rock-salt calcium oxide(110) surface, 3.4 Å film by PBE+D3(BJ) -> ionization energy 3.82 eV
MgZnO2(11-20) surface (space group R-3m), 9.0 Å film by DFT-PBE -> ionization energy 4.88 eV
SrLi4CTe(11-20) surface (space group R3m), 4.3 Å film by DFT-HSE06 (remark: doubtful: the cells may differ in a second way, such as a distortion that only some of them made, so their differences needn't come from the stated change) -> ionization energy 3.26 eV
1T-hafnium diselenide, 2D sheet, 4 layers by rev-vdW-DF2 -> ionization energy 5.67 eV